- CsTl2NbS4 (I-42m): PBEsol ΔEf -0.84 eV atom⁻¹
- hafnium vanadium cobalt silicide (HfVCoSi2) (I-4m2, No. 119): PBEsol lowest ω_opt(Γ) (< 0 if imaginary) -89.41 cm-1
- Mo6C5 (C2/m), on the lattice of Nb6C5: SevenNet-l3i5 (machine-learned potential) Voigt–Reuss–Hill shear modulus 47.07 GPa, polycrystalline Young's modulus (Hill) 126.8 GPa, polycrystalline Poisson's ratio ν (Hill average) 0.347, longitudinal wave velocity of the polycrystalline aggregate 5.096 km/s, vt (polycrystal) 2.469 km/s, Debye temperature ΘD from the average sound velocity 356.6 K
- potassium sodium tantalum oxide (K2NaTa3O9) (P-3m1, No. 164): MACE-MPA-0 (machine-learned potential) elastic stiffness c44 129.9 GPa, polycrystalline Poisson's ratio ν (Hill average) 0.247, longitudinal wave velocity of the polycrystalline aggregate 6.937 km/s, vt (polycrystal) 4.023 km/s, Debye temperature ΘD from the average sound velocity 566.1 K
- C18H10Cl2Bi2 (P21/c, No. 14): r2SCAN+D3(BJ) computed Eg (direct) 2.790 eV
- disilicon tritelluride (Si2Te3) (P1, No. 1): PBEsol atomic volume 26.0 Å³ per atom
- Zr4PtIn3 (P4/mmm): SevenNet-0 (machine-learned potential) ΔEf -0.49 eV atom⁻¹
- V5Te4 (I4/m), at 3 GPa: BEEF-vdW (remark: doubtful) total magnetic moment per atom 0.43 μ_B/atom
- intermetallic Ti4NiAu3 (P4/mmm, No. 123): PBEsol atomic volume 15.5 Å³ per atom
- La2PBr2 (P-3m1, No. 164): HSE06+D3(BJ) density of states N(E) averaged over approximately EF ± 0.2 eV 0.269 states/eV per atom
- C14H12N2O4 (P-1, No. 2), -1.6% (001) biaxial strain: rVV10 (remark: doubtful: the cell isn't fully relaxed) me* 6.42 m_0
- Hf2Zr2O (P4/mmm): r2SCAN elastic stiffness c33 215.7 GPa, elastic stiffness c44 96.79 GPa, polycrystalline Poisson's ratio ν (Hill average) 0.262, longitudinal wave velocity of the polycrystalline aggregate 4.950 km/s, vt (polycrystal) 2.811 km/s, Debye temperature ΘD from the average sound velocity 352.2 K
- Sn2Zn4SSe5 (Cm): PET-MAD-S 1.6 (machine-learned potential) ΔEf -0.66 eV atom⁻¹
- Rh4AuMg3 (Cmmm): PET-MAD-S 1.6 (machine-learned potential) energy relative to the P4/mmm ordering 2.653 meV atom⁻¹
- Cu2SnSe2Te (Imm2): LDA computed VBM–CBM gap 0.00 eV
- intermetallic CoNiAl6 (R3m, No. 160): EAM (force field) B0 70 GPa
- C6H5I2N (P212121, No. 19): rVV10 mh* (harmonic average over directions) 3.622 m_0
- Ti2Hf2CaSr2BaO12 (R3m, No. 160): PBEsol mh* (harmonic average over directions) 1.317 m_0
- intermetallic Rh5Co (P4/mmm, No. 123): PBEsol+DMFT largest paramagnetic-state d-shell local moment at long times 0.917 μB, largest instantaneous d-electron local moment 1.730 μB, quasiparticle mass enhancement 1/Z 1.631
- AuBe5-type Ni5U, +1% (001) biaxial strain: r2SCAN (remark: without LO-TO splitting) maximum zone-center phonon frequency (no LO-TO splitting) 400 cm-1
- B2 TaRu (Pm-3m): r2SCAN density of states N(E) averaged over approximately EF ± 0.2 eV 1.518 states/eV per atom, average Fermi velocity 3.471 10⁵ m/s
- Mn3FeZn2Al2 (Fmmm): HSE06 density of states N(E) averaged over approximately EF ± 0.2 eV 0.243 states/eV per atom, electron spin polarization in an energy window around EF -15.74 %, maximum atom-resolved spin moment 4.146 μB
- NpNi2Ge2 (P4/mmm), +1.5% uniaxial strain along [001], other dimensions held: PBEsol+SOC maximum atom-resolved spin moment 3.198 μB, maximum magnitude of the site-projected orbital moment 3.241 μB
- CoNi3 (I4/mmm): LDA total magnetic moment per atom 0.85 μ_B/atom [expt.: Co0.25Ni0.75 (alloy, fcc, Fm-3m): saturation moment per atom 0.876 μB (298 K)]
- scandium gallium telluride (Sc5GaTe4) (I4/m, No. 87): HSE06 density of states N(E) averaged over approximately EF ± 0.2 eV 0.359 states/eV per atom
- intermetallic TiCo2Ni (I-4m2, No. 119): r2SCAN (remark: doubtful) atomic volume 11.7 Å³ per atom
- Co8Ru4W2MoNb (I4mm, No. 107), external pressure of 7.5 GPa: r2SCAN volumetric strain -2.398 %
- niobium tungsten silicide (Nb6WSi) (Pm-3, No. 200): BEEF-vdW ΔEf -0.19 eV atom⁻¹
- SnGe4Si7 (P3m1, No. 156): r2SCAN cell parameter a 3.956 Å, lattice parameter c 19.48 Å, ρ 3.809 g/cm3, ⟨dNN⟩ 2.402 Å
- gallium(II) chloride (GaCl2) (Cm, No. 8): DSH computed VBM–CBM gap 5.69 eV
- intermetallic Pt3Ni7 (Amm2, No. 38): PET-OMat-S (machine-learned potential) (remark: without LO-TO splitting) maximum zone-center phonon frequency (no LO-TO splitting) 260 cm-1
- Co3Sn2AgIn2 (R3m), on the lattice of Co3Ni2AgIn2: PBEsol density of states N(E) averaged over approximately EF ± 0.2 eV 0.602 states/eV per atom, electron spin polarization in an energy window around EF -5.46 %, maximum atom-resolved spin moment 0.341 μB